[rev-vdW-DF2//r²SCAN+rVV10] SiMe3(NMe2) adsorbed on amorphous InGaZnO4 with 6.9 OH per nm², coverage 0.86 per nm², intact (remark: not checked against measurements; one small patch, and a learned potential made the glass; the surface is metastable, as it has a lower form): adsorption energy (negative if bound) = -0.88 eV
[HSE06 on r²SCAN geometries] a-In–Ga–Zn–O with cation ratio In:Ga:Zn = 3:1:2, In atom (bonded to 5 O; 3.33 Å from the defect) at an O vacancy (charge +2; the missing O was bonded to 1 In, 1 Ga and 2 Zn; nearest metals Zn at 2.0 Å, Zn at 2.3 Å, In at 2.6 Å, Ga at 2.6 Å and In at 3.3 Å) (remark: such values missed their lab check, which had only other elements; a learned potential made the glass): quadrupole coupling C_Q of ¹¹⁵In = 264 MHz